{"compound": "AlB2 (aluminum diboride)", "space_group": "P6/mmm", "system": "F-for-B substitution, 1 in 36", "method": "DFT (r2SCAN)", "lattice constant a [Å]": 3.013, "lattice constant c [Å]": 3.292, "mean distance from the doped site to its 3 nearest neighbours [Å]": 1.943, "change in volume per atom [%]": 2.080}